First-principles data

compound, space group, method, remark, highest phonon wavenumber at q = 0 (without LO–TO splitting) [cm^-1]
Pd6InSn, "Fm-3m, #225", GGA-PBEsol, without LO-TO splitting, 214